formula & space group & case & theory & computed electronic band gap [eV] \\
\hline
Al2MgSe4 & R-3m & - & evGW@r²SCAN & 3.1 \\
Be4HgSeTe4 & Cm & at 4.5 GPa & HSE06 & 1.5 \\